bare (100) face of TiN, C atom (in C9H24HfN3; bonded to 2 H, N and C; one of 3 alike) of the adsorbed product of the step Hf(NEtMe)4 → Hf(NEtMe)3* + NEtMe*, 0.86 nm⁻² coverage / r²SCAN ΔSCF on r²SCAN+rVV10 geometries (remark: not checked against measurements; the product may have lower forms) / initial-state part of the C 1s shift (relative to C bonded to 2 H, N and C in gaseous Hf(NEtMe)4, after adding the adsorbate-free surface's work function): 0.82 eV
Ru(0001)-p(2×2)-O (θ = 1/4, hcp sites), C atom (bonded to 3 H and Si; C-Si 1.86 Å; one of 4 alike) of intact adsorbed SiMe3(NHSiMe3), 0.99 nm⁻² coverage / r²SCAN ΔSCF on r²SCAN+rVV10 geometries (remark: not checked against measurements) / initial-state part of the C 1s shift (relative to C bonded to 3 H and Si in gaseous SiMe3(NHSiMe3), after adding the adsorbate-free surface's work function): 1.06 eV
clean Mo(110), C atom (bonded to 3 H and C; C-C 1.53 Å) of intact adsorbed ZnEt2, 0.89 nm⁻² coverage / r²SCAN ΔSCF on r²SCAN+rVV10 geometries (remark: not checked against measurements; at best metastable, as a reacted form is lower) / initial-state part of the C 1s shift (relative to C bonded to 3 H and C in gaseous ZnEt2, after adding the adsorbate-free surface's work function): 0.57 eV
4H-carborundum, O–H defect pair (O$_{i}$–H$_{i}$), 4H polytype, charge +1, on the C site with 4 Si at 1.88 to 1.90 Å, atom: C with 1 H at 1.09 Å, 1 O at 1.42 Å and 2 Si at 1.83 to 1.84 Å, 1.1 Å from the defect / r²SCAN ΔSCF (remark: such values missed their lab check) / initial-state contribution to the C 1s core-level shift relative to the same site in the perfect crystal: 1.94 eV / final-state contribution to the C 1s core-level shift relative to the same site in the perfect crystal: 0.47 eV
OH-terminated m-HfO$_2$($\bar{1}$11) (terminal OH: 2.3 nm⁻², bridging OH: 2.3 nm⁻²), C atom (bonded to O and Ru; one of 3 alike) of intact adsorbed tricarbonyl(2,3-dimethylbutadiene)ruthenium, 0.76 nm⁻² coverage / r²SCAN ΔSCF on r²SCAN+rVV10 geometries (remark: not checked against measurements) / initial-state part of the C 1s shift (relative to C bonded to O and Ru in gaseous Ru(dmbd)(CO)3): 1.17 eV
clean Co(0001), C atom (bonded to 3 H and C) of intact adsorbed EtSH, 1.19 nm⁻² coverage / r²SCAN ΔSCF on r²SCAN+rVV10 geometries (remark: not checked against measurements; at best metastable, as a reacted form is lower) / initial-state part of the C 1s shift (relative to C bonded to 3 H and C in gaseous EtSH, after adding the adsorbate-free surface's work function): 1.37 eV
amorphous InGaZnO4 with 6.9 OH per nm², C atom (bonded to H and 2 O) of intact adsorbed HCOOH, coverage 0.86 per nm² / r²SCAN ΔSCF on r²SCAN+rVV10 geometries (remark: not checked against measurements; one small patch, and a learned potential made the glass; the surface is metastable, as it has a lower form) / initial-state part of the C 1s shift (relative to C bonded to H and 2 O in gaseous HCOOH): 0.44 eV
model 4 of SiO$_2$ on polar 4H-SiC surfaces, C atom (bonded to 3 Si at 1.79 to 1.80 Å; 2.0 Å from the defect's centre; 3.1 Å into the 4H-SiC from the interface at the C face (000-1) of 4H-SiC) at a Si vacancy (charge -2; spin moment 2 μB; 3.9 Å into the 4H-SiC from the interface at the C face (000-1) of 4H-SiC) in a stack / PBEsol ΔSCF on HSE06 geometries (remark: atoms' shifts narrowly missed their lab check; one small model of the interface) / initial-state component of the C 1s CLS vs. the same atom in the defect-free cell: -1.81 eV / core-hole screening contribution to the C 1s shift with respect to the same atom in the absence of the defect: -0.62 eV
clean Cu(111), C atom (in C3H9GeO3; bonded to 3 H and O; one of 3 alike) of reacted Ge(OMe)4 (split into C3H9GeO3 (on Cu) and CH3O (on Cu)), 1.14 nm⁻² coverage / r²SCAN ΔSCF on r²SCAN+rVV10 geometries (remark: not checked against measurements; other products may be lower) / initial-state part of the C 1s shift (relative to C bonded to 3 H and O in gaseous Ge(OMe)4, after adding the adsorbate-free surface's work function): 0.83 eV
Ir(111)-(2×2) with 0.25 ML of O in fcc sites, C atom (bonded to 2 H and 2 C; one of 2 alike) of intact adsorbed (1,3-cyclohexadiene)(methylcyclopentadienyl)iridium, 0.98 nm⁻² coverage / r²SCAN ΔSCF on r²SCAN+rVV10 geometries (remark: not checked against measurements) / initial-state part of the C 1s shift (relative to C bonded to 2 H and 2 C in gaseous Ir(MeCp)(chd), after adding the adsorbate-free surface's work function): 1.84 eV
2×1-reconstructed Si(100) slab with both atoms of every dimer singly H-terminated, C atom (in C5H5Co; bonded to H, 2 C and Co; one of 5 alike) of the adsorbed product of the step Si-H* + CoCp2 → Si-Co(C5H5)* + CpH, 0.85 nm⁻² coverage / r²SCAN ΔSCF on r²SCAN+rVV10 geometries (remark: not checked against measurements; the product may have lower forms) / initial-state C 1s chemical shift referenced to C bonded to 4 H atoms in the free CH$_4$ molecule: 1.92 eV
monoclinic gallia, Cl–C defect pair (ClO–CO), charge +1, on the O site with 3 Ga at 1.84 to 1.94 Å, atom: C with 1 O at 1.61 Å and 3 Ga at 1.94 to 1.95 Å, part of the defect / r²SCAN ΔSCF (remark: such values missed their lab check) / C 1s BE shift due to initial-state effects, relative to the C_i defect at q = +4: -6.89 eV
bare NiAl(110), C atom (bonded to 3 H and N; one of 3 alike) of intact adsorbed AlH3(NMe3), coverage 1.08 per nm² / r²SCAN ΔSCF on r²SCAN+rVV10 geometries (remark: not checked against measurements) / initial-state part of the C 1s shift (relative to C bonded to 3 H and N in gaseous AlH3(NMe3), after adding the adsorbate-free surface's work function): 1.35 eV
a-Al$_2$O$_3$ (7.2 OH/nm²), C atom (bonded to H and 2 C) of intact adsorbed hexafluoroacetylacetone (enol), 0.90 nm⁻² coverage / r²SCAN ΔSCF on r²SCAN+rVV10 geometries (remark: not checked against measurements; one small patch, and a learned potential made the glass; the surface is metastable, as it has a lower form) / initial-state part of the C 1s shift (relative to C bonded to H and 2 C in gaseous Hhfac): -0.28 eV
bare CoSi2(111), ending in a Si-Co-Si trilayer, C atom (in C4H10AlO; bonded to 3 H and C; one of 2 alike) of reacted AlMe2(OiPr) (split into C4H10AlO (on Co and Si) and CH3 (on Si)), coverage 0.91 per nm² / r²SCAN ΔSCF on r²SCAN+rVV10 geometries (remark: not checked against measurements; other products may be lower) / initial-state part of the C 1s shift (relative to C bonded to 3 H and C in gaseous AlMe2(OiPr), after adding the adsorbate-free surface's work function): 1.70 eV
dried amorphous SiO2, with strained, exposed Si and 1.4 free OH per nm², C atom (in C3H5O2; bonded to 2 O and C) of reacted EtCOOH (split into C3H5O2 (on Si) and H (on O)), coverage 0.69 per nm² / r²SCAN ΔSCF on r²SCAN+rVV10 geometries (remark: not checked against measurements; one small patch, and a learned potential made the glass; the surface is metastable, as it has a lower form; other products may be lower) / initial-state part of the C 1s shift (relative to C bonded to 2 O and C in gaseous EtCOOH): 0.97 eV
bare TiSi$_2$ (001) substrate (C54 phase), C atom (bonded to 3 H and C) of intact adsorbed EtSH, 0.64 nm⁻² coverage / r²SCAN ΔSCF on r²SCAN+rVV10 geometries (remark: not checked against measurements; the thin slab distorts; the surface is metastable, as it has a lower form) / initial-state part of the C 1s shift (relative to C bonded to 3 H and C in gaseous EtSH, after adding the adsorbate-free surface's work function): 0.67 eV
bare (110) face of RuAl, C atom (in C8H10O2Ru; bonded to 3 C and Ru; one of 2 alike) of reacted tricarbonyl(2,3-dimethylbutadiene)ruthenium (split into C8H10O2Ru (on Al and Ru) and CO (on Ru)), 1.00 nm⁻² coverage / r²SCAN ΔSCF on r²SCAN+rVV10 geometries (remark: not checked against measurements; other products may be lower) / initial-state part of the C 1s shift (relative to C bonded to 3 C and Ru in gaseous Ru(dmbd)(CO)3, after adding the adsorbate-free surface's work function): 0.18 eV
bare Pt(111), C atom (in C10H9Ru; bonded to H, 2 C and Ru; one of 9 alike) of the adsorbed product of the step RuCp2 → C10H9Ru* + H* (RuCp2 dissociates at a C-H bond of a ring), coverage 0.94 per nm² / r²SCAN ΔSCF on r²SCAN+rVV10 geometries (remark: not checked against measurements; the program warned about the relaxation's electronic state; the product may have lower forms) / initial-state part of the C 1s shift (relative to C bonded to H, 2 C and Ru in gaseous RuCp2, after adding the adsorbate-free surface's work function): 2.44 eV
pristine p(2×2)-reconstructed Ge(100) with buckled dimers, C atom (bonded to H and 2 C; one of 5 alike) of intact adsorbed aniline, 0.78 nm⁻² coverage / r²SCAN ΔSCF on r²SCAN+rVV10 geometries (remark: not checked against measurements) / initial-state part of the C 1s shift (relative to C bonded to H and 2 C in gaseous aniline, 1.39 and 1.39 Å from its heavy neighbours): 1.60 eV